Task: estimate the DFT (PBE) result for Co5Pt13Sn2 (P4/mmm).
Answer: crystallographic density Dx 16.87 g/cm³, energy relative to competing phases 48 meV atom⁻¹, cohesive energy of the solid 5.32 eV per atom and DOS(EF) 1.06 per eV per atom

Task: estimate the DFT (r2SCAN) result for Na2GeIrO6 (P21/c).
Answer: crystallographic density Dx 6.60 g/cm³ and cohesive energy of the solid 4.39 eV per atom

Q: What does DFT (r2SCAN) give for Ba2Fe2O5 (Pbam)?
A: The crystallographic density Dx is 6.04 g/cm³, the energy relative to competing phases is -2 meV atom⁻¹ and the cohesive energy of the solid is 5.39 eV per atom.

Q: What does r2SCAN+rVV10 give for NbBr4 (Cc) (non-spin-polarized)?
A: The crystallographic density Dx is 4.83 g/cm³ and the cohesive energy of the solid is 3.55 eV per atom.
Experimentally, NbBr4 (phase not stated) has a density of 4.72 g/cm³.